Simulation summary

We ran r2SCAN on NaSbTe₂ (space group R-3m) and found that its net magnetization is 0.00 μB per atom. When Bi2FeS4 (space group Pnma) is calculated with r2SCAN, the net magnetization is 0.00 μB per atom.